First-principles data

| Crystal | Symmetry | Case | Functional | Remark | Maximum zone-center phonon frequency (no LO-TO splitting) [1/cm] |
|---|---|---|---|---|---|
| ZrS2 | - | nanosheet, -1.5% in-plane biaxial strain | GFN1-xTB (tight binding) | without LO-TO splitting | 344 |
| WPt | No. 123 | - | DFT (r2SCAN) | without LO-TO splitting | 165 |
| delta-AuSn | - | [0001]–[11-20] shear strain: +1.5% | DFT (PBE) | doubtful: the differences between the cells may be largely numerical noise or rounding; without LO-TO splitting | 151 |
| NiCuAl2 | No. 123 | (001) biaxial strain, ε = -2% | MACE-MPA-0 (machine-learned potential) | without LO-TO splitting | 314 |